DFT results

formula, system, theory, result
"Ca/Hf co-substituted Al0.75Sc0.25N in the layered hexagonal phase, kept flat, with cation-site fractions of 8.33% and 8.33%, respectively", "0 GPa, Al28Sc12Hf4Ca4N48 quasirandom supercell, single configuration", r2SCAN+rVV10, "ECN(Al) 4.4; d_mean(Al), bond length 1.981 Å; ECN(Hf) 4.8; d_mean(Hf), bond length 2.095 Å; ECN(Sc) 4.8; d_mean(Sc), bond length 2.124 Å"
"Li/V co-substituted AlN in the layered hexagonal phase, kept flat, with cation-site fractions of 8.33% and 8.33%, respectively", "0 GPa, Al40Li4V4N48 quasirandom supercell, single configuration", r2SCAN+rVV10, "ECN(Al) 4.5; d_mean(Al), bond length 1.934 Å; ECN(Li) 4.7; d_mean(Li), bond length 2.055 Å; ECN(V) 4.4; d_mean(V), bond length 1.875 Å"
layered hexagonal (held flat) AlN with In on 4.17% of the cation sites and Y on 4.17% of the cation sites, "stress-free, one quasi-random Al44In2Y2N48 cell", r2SCAN+rVV10, "ECN(Al) 4.5; d_mean(Al), bond length 1.952 Å; ECN(In) 4.9; d_mean(In), bond length 2.147 Å; ECN(Y) 4.9; d_mean(Y), bond length 2.198 Å"
"Mg/Zr co-substituted AlN in the layered hexagonal phase, kept flat, with cation-site fractions of 16.7% and 16.7%, respectively", "epitaxial constraint: wurtzite-phase (0001), biaxial strain +1%, single quasirandom configuration, Al32Mg8Zr8N48", r2SCAN+rVV10, "ECN(Al) 3.7; d_mean(Al), bond length 1.875 Å; ECN(Mg) 4.2; d_mean(Mg), bond length 2.026 Å; ECN(Zr) 4.4; d_mean(Zr), bond length 2.057 Å"